Simulation summary

compound	symmetry	case	functional	remark	result
IGZO (InGaZnO4)	P2/m, No. 10	N_O-Al_Ga pair, Ga and Zn ordered in rows, charge +2, spin 1/2, on the O site with 2 Ga and 2 Zn at a mean 1.99 Å, about Cs symmetry, nucleus: Al with 4 O at 1.76 to 2.04 Å and 1 N at 1.85 Å, part of the defect, 1.85 Å from the atom with the most spin	DD-PBE0 on HSE06 geometries	-	net unpaired spin inside the atomic Voronoi polyhedron 0.001 electrons
silicon-I	-	point defect Ru_i, charge +1, spin 1/2, about D2d symmetry, nucleus: Ru with 10 Si at 2.44 to 2.77 Å, part of the defect and with the most spin	DD-PBE0 on HSE06 geometries	-	net unpaired spin inside the atomic Voronoi polyhedron 0.481 electrons
w-aluminum nitride	-	point defect Va_N, charge -2, spin 1/2, about Cs symmetry, nucleus: Al with 3 N at 1.95 to 1.96 Å, 2.69 Å from the atom with the most spin, mean of 2 alike	hybrid DFT (HSE06)	-	net unpaired spin inside the atomic Voronoi polyhedron 0.169 electrons; net s-electron spin within the atom's projector augmented-wave sphere 0.034 electrons; p contribution to the site's PAW-sphere spin magnetisation 0.037 electrons; Nd↑ − Nd↓ in the atom's PAW sphere 0.006 electrons
monoclinic hafnium oxide	-	point defect Mo_Hf, charge -1, spin 3/2, about C1 symmetry, nucleus: Hf with 7 O at 2.05 to 2.24 Å, 3.16 Å from the atom with the most spin	r2SCAN on HSE06 geometries	-	net unpaired spin inside the atomic Voronoi polyhedron 0.004 electrons
α-quartz silica	P3_221, No. 154	point defect H_i, charge 0, spin 1/2, about C2 symmetry, nucleus: Si with 4 O at 1.61 to 1.62 Å, 2.47 Å from the atom with the most spin, mean of 2 alike	r2SCAN on HSE06 geometries	this charge is never the stable one	net unpaired spin inside the atomic Voronoi polyhedron -0.001 electrons
4H-silicon carbide	-	point defect Fe_Si, 4H polytype, charge +1, spin 3/2, on the hexagonal site of Si, about C3v symmetry, nucleus: C with 4 Si at 1.88 to 1.89 Å, 4.74 Å from the atom with the most spin, mean of 3 alike	r2SCAN on HSE06 geometries	the ground state is unsure	net unpaired spin inside the atomic Voronoi polyhedron 0.013 electrons
sinoite (disilicon dinitride oxide)	-	H_i-Al_Si pair, charge +1, spin 1/2, about C1 symmetry, nucleus: Si with 1 O at 1.60 Å and 3 N at 1.70 to 1.77 Å, 1.77 Å from the atom with the most spin	hybrid DFT (HSE06)	-	net unpaired spin inside the atomic Voronoi polyhedron -0.007 electrons; net s-electron spin within the atom's projector augmented-wave sphere -0.003 electrons; p contribution to the site's PAW-sphere spin magnetisation -0.009 electrons
α-alumina	R-3c, No. 167	point defect Cu_Al, charge +1, spin 1/2, about C1 symmetry, nucleus: Cu with 6 O at 1.86 to 1.99 Å, part of the defect and with the most spin	hybrid DFT (HSE06)	-	net unpaired spin inside the atomic Voronoi polyhedron 0.501 electrons; net s-electron spin within the atom's projector augmented-wave sphere -0.007 electrons; p contribution to the site's PAW-sphere spin magnetisation -0.008 electrons; Nd↑ − Nd↓ in the atom's PAW sphere 0.516 electrons
beta-silicon nitride	-	Va_N-Si_N pair, charge -3, spin 1/2, on the N site with 3 Si at a mean 1.74 Å and the N site with 3 Si at a mean 1.74 Å, about C1 symmetry, nucleus: Si with 2 N at 1.79 to 1.83 Å and 2 Si at 2.18 to 2.34 Å, 2.34 Å from the atom with the most spin	r2SCAN on HSE06 geometries	-	net unpaired spin inside the atomic Voronoi polyhedron 0.184 electrons
wurtzite gallium nitride	-	point defect Ni_i, charge +2, spin 1, about C3v symmetry, nucleus: Ni with 6 N at 2.08 to 2.33 Å and 6 Ga at 2.29 to 2.63 Å, part of the defect and with the most spin	PBEsol on HSE06 geometries	-	net unpaired spin inside the atomic Voronoi polyhedron 1.250 electrons
rutile tin dioxide	-	point defect Va_Sn, charge -1, spin 1/2, about C1 symmetry, nucleus: Sn with 6 O at 1.95 to 2.10 Å, 4.43 Å from the atom with the most spin	DD-PBE0 on HSE06 geometries	the state is in doubt	net unpaired spin inside the atomic Voronoi polyhedron 0.000 electrons
hexagonal La2O3	P-3m1	vacancy of O next to a vacancy of O, charge -2, spin 1, on the O site with 6 La at a mean 2.73 Å and the O site with 4 La at a mean 2.39 Å, about Cs symmetry, nucleus: La with 7 O at 2.35 to 2.80 Å, 5.36 Å from the atom with the most spin, mean of 2 alike	hybrid DFT (HSE06)	-	net unpaired spin inside the atomic Voronoi polyhedron 0.025 electrons; p contribution to the site's PAW-sphere spin magnetisation 0.001 electrons; Nd↑ − Nd↓ in the atom's PAW sphere 0.009 electrons; f component of the site's PAW-sphere spin magnetisation 0.003 electrons
HZO (HfZrO4)	Pc, No. 7	Va_O-Al_Zr pair, polar orthorhombic phase, Hf and Zr in alternate (001) planes, charge +2, spin 1/2, on the O site with 2 Hf and 2 Zr at a mean 2.19 Å, about C1 symmetry, nucleus: Hf with 7 O at 2.02 to 2.34 Å, 2.34 Å from the atom with the most spin	hybrid DFT (HSE06)	-	net unpaired spin inside the atomic Voronoi polyhedron -0.006 electrons; Nd↑ − Nd↓ in the atom's PAW sphere -0.005 electrons
zinc-blende SiGe	F-43m	vacancy of Ge next to interstitial F, an ordered alloy, charge -2, spin 1/2, about Cs symmetry, nucleus: Si with 4 Ge at 2.41 to 2.45 Å, 2.45 Å from the atom with the most spin, mean of 2 alike	PBEsol on HSE06 geometries	-	net unpaired spin inside the atomic Voronoi polyhedron 0.050 electrons